Crystal; Symmetry; Theory; Result
Ti4MnAl3; P4/mmm; r2SCAN; "mean field temperature 65 K; magnon bandwidth 149 meV"
Cs2AcNpSe4; P2/m; r2SCAN+rVV10; "nearest neighbours (Np–Se) 2.98 Å; nearest neighbours (Ac–Se) 3.10 Å; nearest neighbours (Cs–Se) 3.58 Å"